According to r2SCAN+rVV10, Ir4YBiO12 (C2/m) (remark: doubtful: it includes the strain energy of another functional's geometry) has an enthalpy of formation of -1.33 eV per atom.

According to PBEsol, Ca2ScOsO6 (P21/c) (remark: not the ground state) has an enthalpy of formation of -2.59 eV per atom.

According to MACE-MPA-0 (machine-learned potential), PtTa2S4Se2 (C2/m) (remark: doubtful: it includes the strain energy of another functional's geometry) has an enthalpy of formation of -0.77 eV per atom.

At the r2SCAN level, HfRh6SiP3 (P-6) shows an enthalpy of formation of -0.92 eV per atom.

At the PET-OMat-S (machine-learned potential) level, CuInSn (R-3m) shows an enthalpy of formation of -0.01 eV per atom.

At the optB86b-vdW level, Y2RuNi (Fm-3m) (remark: doubtful: it includes the strain energy of another functional's geometry) shows an enthalpy of formation of -0.39 eV per atom.

According to HSE06, V5InBC (Imm2) has an enthalpy of formation of -0.36 eV per atom.

At the r2SCAN level, Co2Pt3 (I4/mmm) (remark: doubtful: it includes the strain energy of another functional's geometry) shows an enthalpy of formation of -0.15 eV per atom.